VNiSb in F-43m, transition: Curie by r2SCAN linear response => Curie temperature T_C in the mean-field approximation (linear-response method) 875 K, linear-response Curie–Weiss temperature Θ_CW 875 K, width of the magnon spectrum calculated by linear response 306 meV, magnon stiffness (linear response) 702 meV Å²
CdCuO₂ in P2/c by r2SCAN+U (remark: the magnetic order is undecided) => maximum local magnetic moment 0.67 μB, μ_0M_s 0.08 T, energy of the lowest non-ferromagnetic order relative to the ferromagnetic state -20 meV per magnetic atom